DFT results

[r²SCAN] PdTi2O6 (space group P42/mnm): bulk modulus = 231 GPa
[r2SCAN+rVV10] Cd2Sn2Sb3P (space group C2): bulk modulus = 49 GPa